DFT results

r²SCAN predicts that ThAgPO (P4/nmm) has a distance to the next valence band of 0.00 eV.
r²SCAN gives FeTi6S12 (C2/m) an elastic constant (C46) of -10.1 GPa.
r²SCAN predicts that HfRh6Ge3P (P-6m2) has a computed band gap with spin-orbit coupling of 0.00 eV.
r²SCAN gives Y3TaO7 (P-1) an elastic constant (C44) of 83.5 GPa, an elastic constant (C55) of 95.5 GPa, an elastic constant (C66) of 91.9 GPa, an elastic constant (C14) of 5.4 GPa, an elastic constant (C15) of -3.5 GPa and an elastic constant (C16) of 2.0 GPa.
r²SCAN predicts that Sc4PS3 (I4/mmm) has a colour CIELAB (L*) of 52, a colour CIELAB (a*) of 37, a colour CIELAB (b*) of 9 and a colour CIELAB (C*) of 38.
r²SCAN gives ZrTiCoPd (P4mm) a unscreened plasma energy of free electrons of 3.99 eV, a least unscreened plasma energy over polarisations of 2.49 eV, a lowest plasmon of 12.75 eV, a plasmonic quality −ε1/ε2 at 633 nm of 0.09, a sunlight absorbed by an opaque piece of 41 % and a daylight through a 10 nm film of 28 %.
r2SCAN + SOC gives Rb4US5 (I4) a valence spin splitting of 0.00 meV and a conduction spin splitting of 9 meV.
r²SCAN predicts that Ti6Pd5Zn (Cmmm) has an energy of formation of -0.49 eV/atom.
r²SCAN predicts that MgIr3B2 (P6/mmm) has a mean Bader charge (Mg) of 1.67 e, a mean Bader charge (Ir) of -0.64 e and a mean Bader charge (B) of 0.13 e.
r²SCAN predicts that SrTi2F10 (C2/c) has a bulk modulus of 55 GPa.
r2SCAN+rVV10 gives Li2Ba2AsP (P-6m2) an energy above hull of 2 meV/atom, a cohesive energy of 3.53 eV/atom and a density of 4.17 g/cm³.
r2SCAN + SOC predicts that Sc2CoPt (Fm-3m) has an orbital moments (spins along a, Sc) of -0.016 μB, an orbital moments (spins along a, Co) of 0.040 μB and an orbital moments (spins along a, Pt) of 0.036 μB.
r²SCAN predicts that Na5AuO2(CO3) (Pmm2) has a hole mass (along a) of 5.1 m_e and a hole mass (along b) of 32 m_e.
r²SCAN gives ScMgCo4B4 (P4/mmm) an interband ε2 (3 eV) of 13 and an interband ε2 (5 eV) of 10.
r²SCAN predicts that Co2Zr3B2N3 (I4/mmm) has a resistivity times mean free path along worst axis of 27.5 ×10⁻¹⁶ Ω m².
HSE gives C10H10N2O3 (P2_1) a computed band gap of 4.64 eV.
r2SCAN+U predicts that EuNp(PO4)2 (P-1) has a states at the Fermi level of 0.81 per eV per atom.
r²SCAN predicts that Ag2In6Sn (C2/m) has an electrons per atom (filled shells, Ag 4d) of 9.7, a band centre from the Fermi level (filled shells, Ag 4d) of -5.45 eV, an electrons per atom (filled shells, In 5s) of 1.3, a band centre from the Fermi level (filled shells, In 5s) of -5.05 eV, an electrons per atom (filled shells, In 5p) of 1.9 and a band centre from the Fermi level (filled shells, In 5p) of -3.47 eV.
r²SCAN gives PdPtAl3 (P3m1) a resistivity times mean free path along worst axis of 26.3 ×10⁻¹⁶ Ω m².
r2SCAN+rVV10 gives La6Ge2SbSe3 (C2/m) an absorption of a small sphere in water (400 to 700 nm) of 13 μm²/μm³ and an absorption of a small sphere in water (700 to 1350 nm) of 6.6 μm²/μm³.
r2SCAN+rVV10 gives CsRbCu2ZrSe4 (P2) a hole mass (normal to the ab plane) of 1.1 m_e, a hole mass (along a) of 4.1 m_e and a hole mass (along b) of 11 m_e.
r²SCAN gives ZrTi2Pd4P4 (Pm) an interband ε2 (3 eV) of 14 and an interband ε2 (5 eV) of 7.4.
r²SCAN predicts that CuAu6 (R-3m) has a mean Bader charge (Cu) of 0.42 e and a mean Bader charge (Au) of -0.07 e.
r2SCAN+rVV10 gives BaGeP2 (C2/c) a mean Bader charge (Ba) of 1.39 e, a mean Bader charge (Ge) of 0.72 e and a mean Bader charge (P) of -1.06 e.